First-principles data

Calculations on rhombohedral K4NdDy3Te8 in R-3m, rhombohedral with r²SCAN+rVV10 yield a hole effective mass mh* in the (001) plane of 0.37 m_e and a mh* along c of 2.2 m_e.
With r²SCAN+rVV10, we obtain for monoclinic Re2SCl8 in C2/m, monoclinic an atomic volume of 27 Å³ per atom.
With r2SCAN, we obtain for orthorhombic Sr2Ir3In5 in Cmc21, orthorhombic a Sr 4d contribution to N(EF) in states per eV per Sr atom of 0.33, an Ir 5d contribution to N(EF) in states per eV per Ir atom of 0.53, an In 5s contribution to N(EF) in states per eV per In atom of 0.055 and an In 5p contribution to N(EF) in states per eV per In atom of 0.37.
With r2SCAN, we obtain for hexagonal Sc2Ni3Al in P63/mmc, hexagonal a hyperbolic window width of 0.00 eV and an average interband ε₂ between 800 and 2500 nm of 38.